Ga3B3As4Sb2 (space group P3m1) by PET-OMat-S (machine-learned potential) -> lowest optical phonon frequency at Γ (imaginary shown as negative) 37.59 cm-1
Co4PtAl5 (space group P4/mmm, tetragonal), shear strain of +3.38% between the [110] and [001] directions by r2SCAN meta-GGA -> lowest optical phonon frequency at Γ (imaginary shown as negative) 55.85 cm-1
SnPbSi2O8 (space group Cmmm, orthorhombic) by r2SCAN meta-GGA -> lowest optical phonon frequency at Γ (imaginary shown as negative) 89.44 cm-1
CuPt (space group R-3m) by SevenNet-l3i5 (machine-learned potential) -> lowest optical phonon frequency at Γ (imaginary shown as negative) 60.18 cm-1
Hf2GaN (space group P63/mmc, hexagonal) by PET-OMat-S (machine-learned potential) -> lowest optical phonon frequency at Γ (imaginary shown as negative) 54.72 cm-1
K2PdF3Br (space group Amm2, orthorhombic) by DFT (PBEsol) -> lowest optical phonon frequency at Γ (imaginary shown as negative) 41.57 cm-1
FePt2Hg (space group P4/mmm, tetragonal), using the FePt2Zn cell parameters by DFT (PBEsol) -> lowest optical phonon frequency at Γ (imaginary shown as negative) 100.8 cm-1
MoZn4 (space group Im-3m, cubic) by DFT (PBEsol) -> lowest optical phonon frequency at Γ (imaginary shown as negative) -65.51 cm-1
Sc2S (space group P-3m1, trigonal), +3.6% [1-100] uniaxial strain, lateral dimensions fixed by PET-MAD-S 1.6 (machine-learned potential) -> lowest optical phonon frequency at Γ (imaginary shown as negative) 107.4 cm-1
Ti2Pt2PbSi (space group P-4m2) by PET-OMAD-S (machine-learned potential) -> lowest optical phonon frequency at Γ (imaginary shown as negative) 90.21 cm-1
TiPt4Al (space group Cmmm, orthorhombic), (001)-plane biaxial strain: +2% by EAM (force field) (remark: doubtful: it relaxed to a cell whose proportions differ from the given one's by over 8%) -> lowest optical phonon frequency at Γ (imaginary shown as negative) 64.19 cm-1
YTi2N3 (space group P-3m1, trigonal), using the YHf2N3 cell parameters by r2SCAN meta-GGA -> lowest optical phonon frequency at Γ (imaginary shown as negative) 90.85 cm-1